First-principles data

PBEsol on HSE06 geometries predicts that a C vacancy (charge +2; 3.8 Å into the 4H-SiC from the interface at the Si face (0001) of 4H-SiC; nearest its centre are Si at 2.0 Å, Si at 2.0 Å and Si at 2.0 Å) in a stack of SiO2 on the polar faces of 4H-SiC (remark: atoms' shifts narrowly missed their lab check; one small model of the interface) has a defect-induced initial-state C 1s binding-energy shift for one atom 3.2 Å from the defect center (lower-valued of 2 site types at that distance) of 0.97 eV, a change in C 1s binding energy on introducing the defect (initial-state model, single atom, higher in value of 2 kinds of site 3.2 Å from the defect centre) of 1.04 eV and a Si 2p ΔBE due to the defect (initial state, single atom, r = 3.6 Å from the defect centre) of 0.75 eV.